| crystal | space group | case | method | calculated largest energy gap near the Fermi level [eV] | calculated E_LUMO − E_HOMO [eV] |
|---|---|---|---|---|---|
| Ca2PbI6 | P-31m | neutral O at an interstitial site (O(i)), calculated in a cell of 27 atoms | DFT-LDA | 2.010 | 2.010 |